Simulation summary

cyclo-CH(SiH3)CHCHCHCH/Ti5Si3(0001) (Si/Ti termination); rev-vdW-DF2 (remark: the program warned about an electronic state; some starts fell apart, so it may be short-lived); shortest Si–Ti bond length between adsorbate and surface 2.56 Å; shortest H–Ti bond length between adsorbate and surface 1.84 Å; longest Si–H bond in the adsorbed species 1.65 Å; intramolecular Si–C bond length of the adsorbed species 1.94 Å; maximum C–C bond distance in the adsorbate 1.48 Å